Computed values

crystal, symmetry, case, method, remark, surface energy per unit area [J m-2]
L12 ZnCu₃, -, "(1 1 1) surface, 4.2 Å film", r2SCAN, -, 1.35
yttrium niobium nitride (Y₄NbN₅), "I4, No. 79", "(1 1 0) surface, 10.6 Å film", r2SCAN, -, 1.83
CdCN₂ (cadmium carbodiimide), "I4̄2d, No. 122", "(1 1 0) surface, 13.8 Å film", LDA, doubtful: it includes the strain energy of another functional's geometry, 0.33
La2RuZn4, P4/nmm, "(100) surface, 10.6 Å film", r2SCAN, -, 1.10
Sr2As, I4/mmm, "(100) surface, 7.1 Å film", PET-OMat-S (machine-learned potential), -, 0.38
cesium nickel sulfide (Cs₂Ni₃S₄), "Fmmm, No. 69", "(1 1 0) surface, 7.6 Å film", r²SCAN+rVV10, doubtful: it includes the strain energy of another functional's geometry, 0.91
WMo2Cr, F-43m, "(110) surface, 6.5 Å film", r2SCAN, doubtful, 3.09
Ta4GaGeC2, P-6m2, "(11-20) surface, 4.7 Å film", r2SCAN, -, 2.45